Simulation summary

polar o-phase (Pca21) ZrO2 (010) film with 6 layers of metal ions and vacuum on both sides, polar axis [001], HF-covered surfaces (1 HF/27 Å² each) / r2SCAN on r2SCAN+rVV10 geometries (remark: not checked against measurements; the bare film is only metastable) / integral adsorption energy per HF, starting from the uncovered film (negative for exothermic uptake) -2.316 eV